Simulation summary

PBE+D3(BJ) gives W substituting for Mo in MoSe2 (space group P63/mmc) (under -3% of biaxial strain in the (0001) plane, 1 in 8) a cell length a of 3.180 Å, a unit-cell parameter c of 12.88 Å, an average nearest-neighbor distance at the 6-coordinate dopant site of 2.514 Å and a change in average atomic volume of 0.065 %.